Calculated properties

1. K2NiF4-type Ca2GeO4: RPA@r2SCAN formation energy -2.7 eV per atom
2. Heusler Ru2MnSb: DFT (PBEsol) formation energy -0.1 eV per atom
3. Hg2Cd6Se5Te3 [P3m1]: GAM formation energy -0.4 eV per atom
4. Ti3Si [Fm-3m]: DFT-LDA formation energy -0.4 eV per atom
5. C2HgN2S2 [Cmce]: r2SCAN+D3(BJ) formation energy 0.6 eV per atom [measured: C2HgN2S2 (thiocyanate, C2/m): formation enthalpy 48 kcal/mol (single crystal)]
6. AlScO3 [P21/m]: r2SCAN meta-GGA formation energy -3.6 eV per atom
7. PbCaZnS3 [Cmcm]: DFT-LDA (remark: doubtful: it includes the strain energy of another functional's geometry) formation energy -1.2 eV per atom
8. Zn7S5SeTe [R3m]: DFT (PBEsol) formation energy -0.7 eV per atom
9. Nb2Ca3O8 [R-3m]: DFT-LDA (remark: doubtful: it includes the strain energy of another functional's geometry) formation energy -3.1 eV per atom
10. Zn4Au5Pd [Cmmm]: HSE06 hybrid DFT formation energy -0.3 eV per atom
11. Ba2SrCl6 [P-62m]: HSE06 hybrid DFT formation energy -2.7 eV per atom
12. AlSbSe [P21/m]: DFT-LDA (remark: doubtful: it includes the strain energy of another functional's geometry) formation energy -0.4 eV per atom